Calculations on oxygen at the (10-13)[1-210] symmetric tilt grain boundary in hcp ruthenium (lowest-energy interstitial site, one solute atom per 0.67 nm²) with DFT (r2SCAN) (remark: this method missed its lab check) yield a segregation energy from an interstitial site in bulk Ru (negative if bound) of -1.08 eV.